an extra Zn atom in amorphous SiOₓ with x = 1.75, charge +1, mean over cells' lowest sites by DFT (r2SCAN) (remark: this method missed its lab check; the glass is a bond-switching model) => distance from Zn to its nearest atom 2.15 Å
Si (Fd3̄m), zinc interstitial at the Lomer edge dislocation, Burgers vector 1/2⟨110⟩, line along ⟨110⟩, glide plane (001), core structure: 5/7 ring, one defect per 15.4 Å of line by DFT (r2SCAN) (remark: the crystal between the cell's cores is strongly sheared) => distance from Zn to its nearest atom (in the bulk, charge +1) 2.46 Å, Löwdin charge of Zn (in the bulk, charge +1) 1.24 e, Hirshfeld moment of Zn (in the bulk, charge +1) 0.15 μB
W (Im-3m), Zn on W's site at the ⟨100⟩ edge dislocation, Burgers vector ⟨100⟩, line along ⟨011⟩, glide plane (011), one defect per 8.9 Å of line by DFT-PBEsol => distance from Zn to its nearest atom (at the core) 2.52 Å, Löwdin charge of Zn (at the core) 1.11 e, distance of its best site from the core's centre 1.6 Å, excess Voronoi volume of its best site in the clean core -5.7 %
Rh (Fm3̄m), Zn solute substituting for Rh at the 60° dislocation with Burgers vector 1/2⟨110⟩, b = 1/2⟨110⟩, line direction ⟨110⟩, slip plane (111), defect spacing of 8.0 Å along the line by DFT-PBEsol => distance from Zn to its nearest atom (at the core) 2.49 Å, Löwdin charge of Zn (at the core) 1.01 e, distance of its best site from the core's centre 3.8 Å, excess Voronoi volume of its best site in the clean core -0.9 %
GaAs (F4̄3m), Zn_Ga at the Ga core of the 30° Shockley partial dislocation, Burgers vector 1/6⟨112⟩, line along ⟨110⟩, glide plane (111), core structure: glide set, with its core atoms paired along the line, one defect per 16.0 Å of line by DFT (r2SCAN) => distance from Zn to its nearest atom (in the bulk, charge -1) 2.43 Å, Löwdin charge of Zn (in the bulk, charge -1) 1.26 e
interstitially incorporated Zn in amorphous TiO₂, in the +2 charge state, mean over the most stable site of each cell by DFT (r2SCAN) (remark: this method missed its lab check; a learned potential made the glass) => distance from Zn to its nearest atom 1.98 Å
an extra Zn atom in amorphous Al3O3N, charge 0, mean over cells' lowest sites by DFT (r2SCAN) (remark: this method missed its lab check; a learned potential made the glass) => distance from Zn to its nearest atom 1.96 Å
one extra Zn atom in 7% F fluorosilicate glass (SiOF), in the +2 charge state, mean over the most stable site of each cell by DFT (r2SCAN) (remark: this method missed its lab check; the glass is a bond-switching model) => distance from Zn to its nearest atom 1.96 Å
Ge (Fd3̄m), substitutional Zn on the Ge site at the 90° Shockley partial dislocation, Burgers vector 1/6⟨112⟩, line along ⟨110⟩, glide plane (111), core structure: glide set, with the double-period reconstruction, one defect per 16.1 Å of line by DFT (r2SCAN) => distance from Zn to its nearest atom (in the bulk, charge -2) 2.38 Å, Löwdin charge of Zn (in the bulk, charge -2) 1.28 e
Ir (Fm3̄m), Zn solute substituting for Ir at the 60° dislocation with Burgers vector 1/2⟨110⟩, b = 1/2⟨110⟩, line direction ⟨110⟩, slip plane (111), defect spacing of 8.1 Å along the line by DFT-PBEsol => distance from Zn to its nearest atom (at the core) 2.61 Å, Löwdin charge of Zn (at the core) 1.02 e, distance of its best site from the core's centre 4.2 Å, excess Voronoi volume of its best site in the clean core 8.2 %
Cu (Fm3̄m), Zn solute substituting for Cu at the 60° dislocation with Burgers vector 1/2⟨110⟩, b = 1/2⟨110⟩, line direction ⟨110⟩, slip plane (111), defect spacing of 7.6 Å along the line by DFT-PBEsol => distance from Zn to its nearest atom (in the bulk) 2.53 Å, Löwdin charge of Zn (in the bulk) 0.79 e
isolated Zn atom dissolved in low-density a-SiO₂, in the +1 charge state, mean over the most stable site of each cell by DFT (r2SCAN) (remark: this method missed its lab check; the glass is a bond-switching model) => distance from Zn to its nearest atom 2.21 Å
Co (P6₃/mmc), Zn substituting for Co at the basal ⟨a⟩ edge dislocation, Burgers vector b = 1/3⟨11-20⟩, dislocation line ∥ ⟨1-100⟩, glide plane (0001), defect spacing along the line 8.7 Å by RPBE => distance from Zn to its nearest atom (at the core) 2.48 Å, Löwdin charge of Zn (at the core) 0.88 e, Hirshfeld moment of Zn (at the core) 0.08 μB, distance of its best site from the core's centre 3.1 Å, excess Voronoi volume of its best site in the clean core 6.3 %
interstitial Zn in organosilicate glass (SiCOH) where methyl groups number one-third of the Si atoms, in the 0 charge state, mean over the most stable site of each cell by DFT (r2SCAN) (remark: this method missed its lab check; the glass is a bond-switching model) => distance from Zn to its nearest atom 3.01 Å